| Formula | Space group | Case | Theory | Remark | Result |
|---|---|---|---|---|---|
| VW3N4 | Imm2 | - | r2SCAN | - | volume 9.8 Å³ per atom |
| tetragonal strontium cobalt tungstate | - | (100) surface plane, 8.3 Å thick film | r2SCAN | not the ground state | electron affinity 4.23 eV |
| Ta5Ti3C8 | C2/m | V_C^{0} (site 2 of 3), 32-atom supercell, referenced to the pure elements | PBEsol | - | formation energy 0.68 eV |
| ordered NiSe1.5S0.5 | C2/m | two-dimensional (2D) nanosheet, 1 ML | r2SCAN+D3(BJ) | - | cleavage energy 0.53 J/m² |
| ordered Cd0.5Hg0.5Te | P3121 | Cu_i^{0}, 36-atom supercell, referenced to the pure elements | mBEEF | doubtful: it includes the strain energy of another functional's geometry | formation energy 1.38 eV |
| PdNiTe | Pnma | (010) surface, 9.4 Å film | r2SCAN+rVV10 | - | density of states within about 0.2 eV of the Fermi level 0.576 states/eV per atom |
| Ba3ZrTi2O9 | Amm2 | S substituting for O (next to 1 Ti), 1 in 18 | N12-SX | - | calculated widest gap near the Fermi level 3.229 eV; calculated gap between filled and empty levels 3.229 eV |
| ordered CsMg0.5Cd0.5P | P-4m2 | V_P^{0}, 24-site supercell | PBEsol | doubtful | net spin moment of the cell 0.473 μB; largest spin moment on one atom 0.047 μB |
| PtNi3 | R-3m | (11-20) surface plane, 7.8 Å thick film | PBEsol | - | density of states within about 0.2 eV of the Fermi level 1.718 states/eV per atom; spin polarisation near the Fermi level -74.26 %; largest spin moment on one atom 0.850 μB |
| Ga6AlSb7 | Cm | Sb_Ga^{0} (site 4 of 6), 42-site supercell | PBEsol | - | mean outward shift of the defect site's first shell of neighbours 0.258 Å; largest shift of a host atom 0.275 Å |
| La4PSe2S | I4/mmm | - | SevenNet-l3i5 (machine-learned potential) | - | bulk modulus 71 GPa |
| BaSbAsO6 | P312 | - | HSE06 | - | volume 14.6 Å³ per atom |
| PdPbF6 | R-3m | (11-20) surface plane, 3.7 Å thick film | PBEsol+DMFT | - | largest lasting moment of a d shell in the paramagnet 0.057 μB; largest instantaneous moment of a d shell 1.013 μB |
| CaMg2Pd9 | P4/mmm | - | M11-L | - | density of states within about 0.4 eV of the Fermi level 0.566 states/eV per atom |
| MgAu2F8 | C2/m | - | r2SCAN+D3(BJ) | - | calculated band gap 2.13 eV |
| Ti2MnFePt2Al2 | P-4m2 | Ru substituting for Fe, 1 in 4 | r2SCAN | - | density of states within about 0.4 eV of the Fermi level 0.243 states/eV per atom; spin polarisation near the Fermi level 34.07 %; net spin moment of the cell 4.001 μB; largest spin moment on one atom 1.953 μB |
| LaTi2O6 | I-42m | - | r2SCAN | - | lattice constant a 5.445 Å; lattice constant c 7.758 Å |
| Nb5Cu | P4/mmm | - | PET-OMat-S (machine-learned potential) | - | bulk modulus 169 GPa |
| NbW4Mo5 | P4/mmm | (110) surface, 8.9 Å film | r2SCAN | - | surface energy 3.16 J/m² |
| Ga3AlN2As2 | P3m1 | Si substituting for As (next to 1 Al and 3 Ga), 1 in 8 | PET-OMat-S (machine-learned potential) | - | substitution energy 0.90 eV |
| BaPdCu5P2 | P4/mmm | O_P, substitution level 1/8 | PBEsol | doubtful | substitution energy -0.36 eV |
| AuAg4In | C2/m | - | PBEsol | - | formation energy -0.08 eV per atom |
| HMnCl3 | P-1 | two-dimensional (2D) nanosheet, 2 monolayers | rVV10 | not the ground state | electron affinity 4.50 eV |
| ordered ScTa0.5Nb0.5Ge | - | film, in (001) orientation,, ca. 15 Å thick, outermost scandium exchanged for zirconium | r2SCAN | - | density of states within about 0.2 eV of the Fermi level 1.016 states/eV per atom |